DFT results

Q: What does rev-vdW-DF2 give for PF3 adsorbed on Al/Ru-terminated RuAl(110)?
A: The shortest P–Ru bond length between adsorbate and surface is 2.19 angstrom and the intra-adsorbate F–P bond length is 1.59 angstrom.